r2SCAN meta-GGA predicts that a complex of N substituting for O and Si substituting for Y (N_O–Si_Y) in cubic Y2O3 (q = 0, point group C1) has a d(N–Si) at the defect of 1.739 Å, an average distance between the defect Si atom and 3 neighboring O atoms of 1.724 Å and a net spin magnetic moment of 0 μ_B.